Simulation summary

With r²SCAN, we obtain for Si on Hf's site next to interstitial O in HfO2 (Pca21) (charge +2, at a 3-fold site of O, C1 symmetry, atom: the defect's O with the longer distance to its nearest O, with 1 O, 1 Si and 2 Hf as neighbours) an on-site force constant along the stiffest axis (all other atoms fixed) of 24.9 eV/Å², an on-site force constant along the intermediate principal axis (all other atoms fixed) of 20.5 eV/Å² and an on-site IFC (softest axis, other atoms fixed) of 8.64 eV/Å².
Calculations on HCOOH* dissociation to HCOO* and H* on Ir(211) with 1.6 preadsorbed methylcyclopentadienyl groups per nm² (1.82 nm² surface supercell) with optB88-vdW//rev-vdW-DF2 (remark: the same calculation in rev-vdW-DF2 missed its lab check on clean surfaces' barriers) yield an activation barrier relative to the adsorbed reactant of 0.18 eV and a reverse reaction barrier with respect to separately adsorbed products of 1.39 eV.
Calculations on the wet-etch intermediate for breaking the Ti-N bond of TiF₃-NHTi(OH)₃ (cluster model for the oxidised surface of Ti nitride) with aqueous HCl (3 further explicit waters, etchant at 1 mol/L, its parts already together, a path on which the metal first binds the new group; at this point: with the bond whole and a new group other than water on the metal) with ωB97M-V/SMD//B3LYP-D4 yield a Wiberg bond index of the Ti–N bond to the leaving group of 0.44, an IAO partial charge of the central Ti of 1.52 e and an IAO charge on the leaving N of -0.91 e.
Calculations on Ir(hfac)(CO)₂ + Al(CH₃)₃ → Ir(CH₃)(CO)₂ + Al(hfac)(CH₃)₂ (gas phase) (hfac: hexafluoroacetylacetonate) with PW6B95-D3(BJ)//ωB97X-D3(BJ) (remark: not checked against measurements) yield a ΔH of reaction at 298 K of -18.9 kJ/mol.
Calculations on the •Ga≡As3 defect near the Al₂O₃/In₀.₅Ga₀.₅As(110) interface (0.8 Å into the In0.5Ga0.5As from interface 2, the lower (110) face of In0.5Ga0.5As against Al2O3, total charge +1, reaction: Ga-H + H in a bond of the channel → bare Ga + H2) with r2SCAN + transition-state theory with a kT/h prefactor (remark: one path at one site in one model; the bonds that change differ from those named; not checked against measurements) yield a log10(k_forward [s⁻¹]), ZPE included, at 125 °C of 3.5, a log10(k_forward [s⁻¹]), ZPE included, at 400 °C of 7.6, a zero-point-corrected log10 of the reverse reaction rate in s⁻¹ at 125 °C of -0.2 and a zero-point-corrected log10 of the reverse reaction rate in s⁻¹ at 400 °C of 5.4.
With PBEsol ΔSCF on r2SCAN geometries, we obtain for B on Ga's site next to interstitial Be in wurtzite GaN (P63mc) (charge 0, atom: N with 1 B at 1.44 Å, 1 Be at 1.64 Å and 2 Ga at 1.97 Å, 1.4 Å from the defect) (remark: such values missed their lab check) a change in nitrogen 1s binding energy from its perfect-crystal value of -0.06 eV.
With r²SCAN, we obtain for a Ga atom (neighbours O at 1.86, 1.88, 1.88 and 1.90 Å; nearest metal Ga at 2.89 Å; 4.12 Å from the defect) at an O vacancy with one H 2.1 Å away (charge 0; as H on metal; the missing O was bonded to 2 Ga; the metals nearest to the vacant site are Ga at 1.2 Å, Ga at 2.2 Å, Ga at 3.2 Å, Ga at 3.5 Å and Ga at 3.5 Å) in glassy Ga₂O₃ (remark: not checked against measurements; a learned potential made the glass; this method's Ga and In couplings were 30 to 70% too small in two measured radicals; the isotropic part lacks core polarization; this form is never the stable one in HSE06) an isotropic hyperfine coupling a_iso of gallium-69 of 100 MHz, a smallest-magnitude principal value of the ⁶⁹Ga hyperfine tensor of 97.0 MHz, a principal ⁶⁹Ga hyperfine coupling constant of intermediate magnitude of 97.0 MHz and a ⁶⁹Ga hyperfine principal value (largest in magnitude) of 106 MHz.
Calculations on solid Zr(C6H10NO)2(NEt2)2 (C6H10NO has SMILES CN=C(C)C=C(C)[O-]) (molecular crystal in the C2/c structure, primitive cell of 2 formula units) with PBE0-D4//rev-vdW-DF2 (remark: the same calculation in rev-vdW-DF2 missed its lab check on differences between like compounds) yield a sublimation enthalpy ΔH_sub at 298 K of 107.9 kJ/mol.
Calculations on a Ga vacancy near the interface of SiO2 on GaN(1-100) (4.3 Å into the GaN from interface 2, at a site bonded to 4 N) with HISS (remark: one site in one model; the defect moves or rebonds away from this site; the same calculation in HSE06 missed its lab check) yield a disproportionation energy U_eff for 2 D^q → D^(q+1) + D^(q−1), q = 0 of 1.20 eV.
With HSE06 on r2SCAN geometries, we obtain for the 12 In atoms in amorphous In-Ga-Zn-O (In:Ga:Zn = 1:3:2) (pristine, quenched model 8) (remark: such values missed their lab check, which had only other elements; a learned potential made the glass) a mean abs(C_Q) of In-115 over all sites of 217 MHz, a ⟨abs(C_Q)⟩ of ¹¹⁵In over the 4 sites with 5 In–O bonds each of 234 MHz and a ⟨abs(C_Q)⟩ of ¹¹⁵In over the 8 sites with 6 In–O bonds each of 209 MHz.
With r2SCAN+rVV10, we obtain for the ligand transfer F* + SiCl2(CH3)2 → Cl* + SiFCl(CH3)2, which hands Cl to a top Hf atom (originally bonded to 6 F) on amorphous-state HfOF₂ (surface unit cell of 1.39 nm²) (remark: not checked against measurements; one site of one small amorphous model) an adsorption energy E_ads prior to reaction, with negative values for exothermic adsorption of -0.86 eV, a reaction energy ΔE = E(separated products) − E(separated reactants) of -0.21 eV, an E(adsorbed products) − E(separated reactants) of -0.75 eV and an energy change on desorption of the gaseous product of 0.54 eV.
Calculations on the reaction 11/8 Mo5Si3(s) + MoF6(g) → 21/8 Mo3Si(s) + 3/2 SiF4(g) with RPBE//rev-vdW-DF2 (remark: this method missed its lab check, putting depositions too far uphill) yield a ZPE-uncorrected reaction energy (electronic energies only) of -4.84 eV, a reaction free energy at 200 °C with each gas at 1 bar of -5.10 eV, a reaction free energy at 300 °C with each gas at 1 bar of -5.16 eV and a reaction free energy at 400 °C with each gas at 1 bar of -5.22 eV.